compound & symmetry & case & method & remark & result \\
\hline
S/Ru(0001) with 1.3 S atoms nm⁻² adsorbed on the originally clean surface & - & in-plane supercell area: 0.76 nm2 & rev-vdW-DF2//r²SCAN+rVV10 & r2SCAN+rVV10 missed its lab check on level shifts & work function 5.25 eV; work-function difference, modified minus unmodified surface 0.02 eV \\
a-InGaZnO₄ at a low density of 5.53 g/cm³ & - & O atom (bonded to 2 Ga and 1 Zn; 2.56 Å from the defect) at an O vacancy holding two H (charge 0; as two H on metals; the missing O was bonded to 3 In and 1 Ga; nearest metals Ga at 1.9 Å, In at 2.3 Å, In at 2.4 Å, In at 2.8 Å and In at 3.6 Å) & LAK on r²SCAN geometries & such values missed their lab check; a learned potential made the glass; includes a lasting rearrangement of the glass & oxygen-17 quadrupolar coupling C_Q 5.01 MHz \\
Nb3Ni2Si & Fd-3m & r2SCAN structure & HSE06 + Boltzmann transport with a constant relaxation time & the same calculation in r2SCAN missed its lab check on Hall coefficients for a constant mean free path; may not be converged & ordinary low-field Hall coefficient RH at 295 K (negative for electrons) 1.99 ×10⁻¹⁰ m³/C \\
NiSi₂ & - & densely packed step exposing a triangular microfacet (step B) on the (111) facet, fluorite structure, unreconstructed, full Si-Ni-Si trilayer termination, stoichiometric single-layer step on vicinal (331), terrace width 7.7 Å, most stable edge in PBEsol at midpoint chemical potentials, lowest-coordinated edge atom 6-fold Ni & r²SCAN+rVV10 on rescaled PBEsol geometries & such dipoles came out smaller than the few measured ones & step-edge dipole p_step per unit cell along the step (positive if the work function drops) -0.125 D \\
Mn substituting for Al at the Σ3 (112)[1-10] symmetric tilt grain boundary in CsCl-type RuAl & - & 4.59 solute atoms per nm² & LDA + Landauer transport & the same calculation in r2SCAN missed its lab check on pure metals' clean boundaries; what a magnetic solute adds depends strongly on the functional; may not be converged & change in specific resistance relative to the clean grain boundary 0.577 fΩ m²; RA 1.20 fΩ m²; mean reflection coefficient for electrons 62.0 %; area-normalized Landauer conductance 0.5191 ×10¹⁵ S/m² \\
MgO & Fm3̄m & Mg recoil, primary knock-on atom with 6 bonds to oxygen, 0 K simulation cell of 184 atoms, launched roughly 3° off [211] and 37° from head-on toward a bonded neighbor, launch line passing 1.1 Å from the oxygen atom 3.5 Å ahead & r²SCAN molecular dynamics & this method missed its lab check in oxides; from the kinematics of one head-on collision with a free atom & E_min of Xe ions to transfer Ed (any surviving defect) 102 eV; knock-on threshold Eth (incident electron energy, any stable defect) 422 keV \\
Si–N bond rupture upon HF attack on the silicon nitride model compound Si(NH₂)(OH)₂-N(SiH₃)₂ in aqueous media & - & with 3 extra explicit water molecules and 1 M etchant, via an associative route other than the lowest route identified & LC-ωPBE-D3(BJ)/SMD//B3LYP-D4 & this method missed its lab check; ωB97M-V's Si-N barriers are far below those from measured etch rates & overall free-energy barrier ΔG‡ (25 °C, largest climb from the reactants or any earlier minimum) 74.0 kJ mol⁻¹ \\
inward oxygen diffusion at WSi₂(112) (tetragonal phase, Si-terminated) & - & most weakly bound O adatom at a coverage of 9.7 atoms/nm² (8 per cell), the rest remaining adsorbed, from its most stable surface site to its most stable subsurface site within 2.15 Å of the surface & rev-vdW-DF2 & not checked against measurements; the layer reconstructs the surface, and other reconstructions may be lower & ZPE-uncorrected overall barrier 1.72 eV; zero-point vibrational energy (ZPVE) correction to the barrier height -0.04 eV; frequency prefactor evaluated at 300 °C 7.6e+12 s⁻¹ \\
YNb₆Sn₆ & P6/mmm & geometry optimized at the r²SCAN level & hybrid DFT (HSE06) & - & a-axis ρ₀λ figure of merit in the constant-mean-free-path approximation 46.1 ×10⁻¹⁶ Ω m²; ρλ along the c axis at constant λ 57.1 ×10⁻¹⁶ Ω m²; ρ0λ from the directionally averaged conductivity in the constant-mean-free-path approximation 49.3 ×10⁻¹⁶ Ω m² \\
wurtzite GaN with Be on 8.33% of the cation sites and O on 8.33% of the anion sites & - & stress-free, one quasi-random Ga44Be4N44O4 cell, single domain & r²SCAN+rVV10 & - & e33 (clamped-ion) -0.83 C m⁻²; internal-relaxation part of the piezoelectric stress coefficient e33 1.78 C m⁻²; clamped-ion component C33 of the elastic tensor 465 GPa \\
CH₃CHCHC(ads) → CH₃CCHC(ads) + H(ads) on the Ni(111) surface & - & - & RPBE//rev-vdW-DF2 & - & activation barrier relative to the adsorbed reactant 0.72 eV \\
nitrogen substituting for oxygen in amorphous gallium zinc oxide with Ga:Zn = 2:1 & - & originally four-coordinate O site, 1.94 Å to Ga, 1.97 Å to Zn, 1.98 Å to Zn, 2.13 Å to Ga & HISS & a learned potential made the glass; not checked against measurements, and a related check on crystals missed; one site in one model & transition level ε(-1/+1) measured down from the CBM 2.37 eV; transition level ε(-1/+1) measured from the VBM 1.64 eV \\